DFT results

HfAl₂O₅ glass, reaction Hf-O + NH3 → Hf-NH2 + H-O of one molecule with one Hf-O bond, one typical site with d(Hf–O) = 2 Å, CN(attacked Hf) = 7 O, CN(leaving O) = 1 Al + 2 Hf, angles at O = 103° and 121° to this bond / r²SCAN+rVV10 (remark: this method missed its lab check on reaction energies; a learned potential made the glass; other bonds change too; the search is unsure in glasses with a metal; the attacked bond doesn't fully break) / reaction free energy (25 °C, 1 bar of each gas) 2.15 eV / reaction free energy (400 °C, 1 bar of each gas) 2.81 eV / reaction free energy (900 °C, 1 bar of each gas) 3.66 eV
decomposition of the PH adsorbate to H and P adatoms on mixed Al/Ru-terminated RuAl(110) / rev-vdW-DF2 (remark: not checked against measurements) / reaction energy with each species adsorbed separately -0.91 eV
Zr (zirconium) [No. 194], Cu_Zr at an edge ⟨a⟩ dislocation with a prismatic glide plane, dislocation with 1/3⟨11-20⟩ Burgers vector on the (1-100) slip plane, line sense along [0001], supercell length 10.2 Å per defect along the line / r²SCAN on PBEsol geometries (remark: this method missed its lab check in other metals) / defect–dislocation binding energy, positive for attraction 1.09 eV
bare W(110), ordered monolayer of the phosphonic acid C7H9O3P (R-PO(OH)2 → RPO3H* + ½ H2, R = benzyl), 4.72 molecules per nm², 2 per cell / rev-vdW-DF2 (remark: not checked against measurements) / average reaction energy per adsorbate (uncoated surface and gas as reference, negative = favourable) -3.00 eV / grafting energy per unit area from the vapour onto the ungrafted surface (negative = favourable) -14.2 eV/nm² / substrate workfunction (WF) before SAM deposition 5.07 eV